First-principles data

HSE06 run on α-SnO (P4/nmm), Ba on Sn's site (remark: this method missed its lab check) finished: single stable charge state of the dopant = 0.00 e
r2SCAN with semicore states run on a-In–Ga–Zn–O with cation ratio In:Ga:Zn = 3:2:1, O atom (bonded to 1 In, 1 Ga and 1 Zn at 1.84 to 2.11 Å), defect-free, quenched sample 1 (remark: such values missed their lab check; a learned potential made the glass) finished: nuclear quadrupole coupling constant C_Q of ¹⁷O = 4.29 MHz
ωB97X-D3(BJ) run on gaseous Ta(NtBu)Cl3, name: (tert-butylimido)trichlorotantalum finished: ZPE = 3.574 eV
rev-vdW-DF2 run on N adatom overlayer on Co/Si-terminated CoSi₂(110), 1.21 nm² cell finished: surface work function at 0.8 adsorbates/nm² = 5.11 eV, average net Bader charge on each adsorbate at 0.8 nm^-2 = -1.93 e
r2SCAN run on low-density non-crystalline InGaZnO₄ (mass density 5.53 g/cm³), Zn atom (bonded to 5 O at 1.96 to 2.50 Å), defect-free, quenched sample 8 (remark: such values missed their lab check; a learned potential made the glass) finished: ⁶⁷Zn quadrupolar coupling constant C_Q = -14.8 MHz, quadrupolar asymmetry = 0.66
HSE06 (partly with r2SCAN force constants) + T-matrix and Boltzmann transport run on rutile SnO2 (P42/mnm), Zr on Sn's site, neutral, 1e20 defects/cm³, averaged over directions (remark: the same calculation in r2SCAN missed its lab check) finished: lattice thermal conductivity κL at 300 K in the mass-only approximation for defect scattering = 46.5 W/(m K), κ_lat at 300 K with the defect modeled as a pure force-constant perturbation = 43.5 W/(m K)
r2SCAN-D4//ωB97X-D3(BJ) run on F⁻ formation from gaseous TiF₄ by electron-induced ion-pair dissociation, leaving TiF₃⁺ (remark: not checked against measurements) finished: reaction threshold energy from thermochemistry at 0 K = 11.78 eV
rev-vdW-DF2 on r2SCAN+rVV10 geometries run on one H2S molecule on free-standing monolayer h-BN with a triangular nine-atom hole (six B and three N) whose 9 rim atoms each carry one H (remark: r2SCAN+rVV10 missed its lab check on the few such cases measured; partly strain, at r2SCAN+rVV10's lattice constant) finished: relative energy of the membrane-crossing TS (free gas + sheet = 0) = 0.025 eV, ΔE‡ for passage through the sheet from the physisorption well = 0.35 eV
PBE0-D3(BJ)//ωB97X-D3(BJ) run on gas-phase dissociation SiH2(py) → SiH2 + pyridine, py: pyridine (remark: not checked against measurements) finished: energy required to break the bond at T = 0 K = 1.45 eV
optB88-vdW//rev-vdW-DF2 run on NO/NiSi(010) adlayer (Ni/Si-terminated substrate, axes b < a < c), 1.16 nm² cell (remark: not checked against measurements) finished: E_ads per adsorbate at 0.9 nm⁻² (average, negative = bound) = -2.62 eV, E_ads per adsorbate at 3.5 nm⁻² (average, negative = bound) = -2.66 eV, E_ads per adsorbate at 4.3 nm⁻² (average, negative = bound) = -2.52 eV, E_ads per adsorbate at 5.2 nm⁻² (average, negative = bound) = -2.37 eV, E_ads per adsorbate at 6.9 nm⁻² (average, negative = bound) = -2.14 eV
r2SCAN run on the coincidence interface of Rh(111) with N-terminated wurtzite AlN(000-1), matched at 4:3 surface cells, rotated by 30°, AlN strained by -0.1% and -0.1% (remark: an idealized interface) finished: shortest distance between rhodium and aluminum atoms on opposite sides of the interface = 2.76 Å, shortest distance between rhodium and nitrogen atoms on opposite sides of the interface = 2.16 Å
rev-vdW-DF2 run on MoF₆ on Si-terminated hexagonal MoSi₂(10-11) (remark: this method missed its lab check; the surface itself rearranges) finished: adsorption energy ΔE_ads (exothermic negative) = -1.83 eV, formation energy relative to Mo(s), HF(g) and H₂(g) = -3.26 eV